{"formula": "A15 Mo3Ge", "case": "Ta_Mo defect, on 1 of 24 sublattice sites", "xc": "SCAN+rVV10", "mean density of states in a window of roughly ±0.4 eV centred on EF [states/eV per atom]": 0.473}
{"formula": "PtTi6Ge2", "sg": "P-62m", "case": "Va_Ge^0 defect, simulation box of 27 atoms", "xc": "DFT-PBEsol", "mean density of states in a window of roughly ±0.4 eV centred on EF [states/eV per atom]": 1.113}
{"formula": "Ga2Sc6O", "sg": "Fm-3m", "xc": "DFT-HSE06", "mean density of states in a window of roughly ±0.4 eV centred on EF [states/eV per atom]": 0.816}
{"formula": "CrV3Zr2", "sg": "R-3m", "case": "Ta_Zr defect, on 1 of 8 sublattice sites", "xc": "DFT-PBEsol", "mean density of states in a window of roughly ±0.4 eV centred on EF [states/eV per atom]": 1.376}
{"formula": "BaAg2CuF8", "sg": "I-4", "xc": "DFT-PBEsol", "mean density of states in a window of roughly ±0.4 eV centred on EF [states/eV per atom]": 0.282, "electron spin polarization in an energy window around EF [%]": 27.58, "largest local magnetic moment (spin contribution) [μ_B]": 0.557}
{"formula": "NbRh3", "sg": "Pm-3m", "case": "Pt substituting for Rh, 8.33% Pt", "xc": "DFT-HSE06", "mean density of states in a window of roughly ±0.4 eV centred on EF [states/eV per atom]": 0.406}
{"formula": "Cr2Ti2CN3", "sg": "R-3m", "case": "Va_Cr^0 defect, simulation box of 32 atoms", "xc": "r²SCAN+rVV10", "mean density of states in a window of roughly ±0.4 eV centred on EF [states/eV per atom]": 0.408, "electron spin polarization in an energy window around EF [%]": 26.51, "total spin magnetic moment of the cell [μ_B]": 14.82, "largest local magnetic moment (spin contribution) [μ_B]": 2.284}
{"formula": "Cr3Ti4N7", "sg": "I4mm", "case": "Pb_Ti defect (site 2 of 4), doped with 25% lead", "xc": "DFT-PBEsol", "remark": "not the ground state", "mean density of states in a window of roughly ±0.4 eV centred on EF [states/eV per atom]": 0.519, "electron spin polarization in an energy window around EF [%]": 37.51, "total spin magnetic moment of the cell [μ_B]": 6.844, "largest local magnetic moment (spin contribution) [μ_B]": 2.074}
{"formula": "VK2FCl4", "sg": "P4/mmm", "case": "Hf_V defect, on 1 of 4 sublattice sites", "xc": "DFT-PBEsol", "mean density of states in a window of roughly ±0.4 eV centred on EF [states/eV per atom]": 0.280, "electron spin polarization in an energy window around EF [%]": 99.99, "total spin magnetic moment of the cell [μ_B]": 7, "largest local magnetic moment (spin contribution) [μ_B]": 1.815}
{"formula": "Co3ZrSc2", "sg": "P-3m1", "case": "Va_Sc^0 defect (site 1 of 3), simulation box of 36 atoms", "xc": "DFT-r2SCAN", "mean density of states in a window of roughly ±0.4 eV centred on EF [states/eV per atom]": 0.521, "electron spin polarization in an energy window around EF [%]": -0.83, "total spin magnetic moment of the cell [μ_B]": 6.976, "largest local magnetic moment (spin contribution) [μ_B]": 1.175}
{"formula": "AlGa3La3", "sg": "P-1", "case": "Va_Ga^0 defect (next to 2 Ga), simulation box of 28 atoms", "xc": "DFT-HSE06", "mean density of states in a window of roughly ±0.4 eV centred on EF [states/eV per atom]": 0.614}
{"formula": "Co2YSiP", "sg": "I4mm", "xc": "DFT-HSE06", "mean density of states in a window of roughly ±0.4 eV centred on EF [states/eV per atom]": 0.343, "electron spin polarization in an energy window around EF [%]": 1.15, "largest local magnetic moment (spin contribution) [μ_B]": 0.918}